DFT results

[r2SCAN] V-Ag compound VAg3 (Pm-3m): density of electronic states g(E) within roughly 0.2 eV on either side of the Fermi level = 0.507 states/eV per atom, average band velocity magnitude at EF = 3.887 10⁵ m/s, spin polarisation near the Fermi level = 26.10 %, Hill-averaged shear modulus GH = 29.47 GPa, Young's modulus E in the Hill approximation = 80.39 GPa, elastic stiffness constant C11 = 116.8 GPa
[LAK] B2 PdAl (Pm-3m): calculated energy band gap = 0.00 eV
[PBEsol] Mn3FeB3C (Pm), +2.4% biaxial strain in the (001) plane, other dimensions held: density of electronic states g(E) within roughly 0.2 eV on either side of the Fermi level = 0.511 states/eV per atom, spin polarisation near the Fermi level = -44.28 %, largest local spin magnetic moment μ_spin = 1.707 μ_B, energy relative to the unstrained structure = 19.76 meV per atom, avg. in-plane stress (+ = tension) = 15.96 GPa
[PBEsol] strontium manganese iron oxide Sr3MnFeO7 (Cmcm) (remark: not the ground state): net magnetic moment μ = 0.55 μ_B/atom
[revTPSS] Al5N2P2As (I-4m2) (remark: doubtful: it includes the strain energy of another functional's geometry): ΔEf = -0.62 eV per atom
[PET-OMAD-S (machine-learned potential)] strontium tin sulfide SrSnS2 (Amm2): volume per atom = 23.9 Å³ per atom
[PBEsol+D3] Mg2Zn2S3Se (R3m): directional harmonic mean hole mass ⟨1/mh*⟩⁻¹ = 0.583 m0
[PBEsol] Fe4Sb4Se3S (P1), at 20 GPa (remark: doubtful): effective mass of electrons = 0.80 m0
[LDA] BaSn5 (P6/mmm) (remark: doubtful: it includes the strain energy of another functional's geometry): ΔEf = -0.35 eV per atom
[HSE06] La-Ni-Cu compound La2NiCu (P21/m): density of electronic states g(E) within roughly 0.2 eV on either side of the Fermi level = 0.700 states/eV per atom
[TM] Al2SnTe (I-42d), on the lattice of Al2SnSe (remark: doubtful: the result may have an error that comes from the set-up or the analysis): effective mass of electrons = 0.50 m0
[HISS+SOC] tungsten boride W2B (I4/mcm), at 9 GPa: calculated energy band gap = 0.00 eV; vs experiment: W2B (I4/mcm) at ambient pressure: band gap 0 eV (a metal, no gap)
[r2SCAN] InAl5PAs5 (Pmm2): ΔEf = -0.59 eV per atom
[HSE06+D3(BJ)] HfPt2Se4Te2 (Cm), +2% biaxial strain in the (001) plane, other dimensions held: calculated energy band gap = 0.45 eV
[MACE-MPA-0 (machine-learned potential)] Fe-Ir compound Fe3Ir4 (I4/mmm) (remark: without LO-TO splitting): highest Γ-point phonon frequency = 230 1/cm
[MACE-MPA-0 (machine-learned potential)] Ru10CuPd (P-6m2): Hill-averaged shear modulus GH = 154.0 GPa, Young's modulus E in the Hill approximation = 392.5 GPa, elastic stiffness constant C11 = 552.3 GPa, elastic stiffness constant C12 = 180.6 GPa, elastic stiffness constant C13 = 166.6 GPa, elastic stiffness constant C33 = 485.8 GPa